Computed values

GeSi4C5 (space group R3m) | rev-vdW-DF2 | cell parameter a: 2.714 Å | c-axis lattice parameter: 50.96 Å | ρ: 3.754 g/cm3 | average nearest-neighbour interatomic distance: 1.893 Å